At the RPBE+D3 level, zinc-blende cadmium sulfide ((111)-plane biaxial strain: +3%) shows a hole mass (harmonic mean over directions) of 0.393 m_e. Experiment gives unstrained CdS (P63mc) a hole mass of 0.8 m_e (density-of-states).
At the PET-OMat-S (machine-learned potential) level, RuGe in Pnma shows a volume of 15.0 Å³ per atom.
According to DFT-PBEsol, Cu in Fm-3m (+3% uniaxial strain along [111], other dimensions held) has a mean distance to the nearest neighbour of 2.519 Å, a shortest distance from Cu to its first shell of neighbours of 2.519 Å and a longest distance from Cu to its first shell of neighbours of 2.570 Å.
At the DFT-PBEsol level, tetragonal Ca₂FeMoSi₂ in No. 115 (under 1.5 GPa) shows a lattice constant a of 3.906 Å, a lattice constant c of 7.497 Å, a density of 4.184 g/cm³, a mean distance to the nearest neighbour of 2.634 Å, a shortest distance from Ca to its first shell of neighbours of 2.946 Å and a longest distance from Ca to its first shell of neighbours of 3.213 Å.
At the PET-OMat-S (machine-learned potential) level, monoclinic Al₂N₇Sc₅ in No. 12 shows a formation energy of -1.68 eV per atom.
At the GLLB-SC level, tetragonal zirconia (uniaxial strain ε = +3% along [110]) shows a mean electron effective mass of 0.96 electron masses.
According to DFT-PBEsol, perovskite lanthanum scandate (uniaxial strain ε = +3% along [001]) has a longest distance from La to its first shell of neighbours of 2.889 Å and a mean transverse strain of -0.945 %.
At the DFT-r2SCAN level, trigonal HfO₆Zr₂ in No. 164 shows a volume of 10.9 Å³ per atom.
At the DFT (LDA) level, a two-dimensional (2D) nanosheet of GeSeSnTe (uniaxial strain of -0.8% parallel to the shortest primitive vector) shows a calculated smallest direct gap of 0.698 eV.
According to B3LYP, monoclinic N₂OSiTi in No. 9 ((010)-plane biaxial strain: -1.2%) has a calculated band gap of 4.18 eV.
According to DFT (LDA), orthorhombic O₆Pb₂SnZr in No. 38 (remark: doubtful: it includes the strain energy of another functional's geometry) has an energy relative to the Imm2 order of 17.32 meV/atom.
At the DFT-PBEsol level, Ti2AuCuSi4 in P-4m2 (at 15 GPa) shows a lattice constant a of 3.533 Å, a lattice constant c of 8.332 Å, a density of 7.481 g/cm³, a mean distance to the nearest neighbour of 2.513 Å, a shortest distance from Cu to its first shell of neighbours of 2.498 Å and a longest distance from Cu to its first shell of neighbours of 2.508 Å.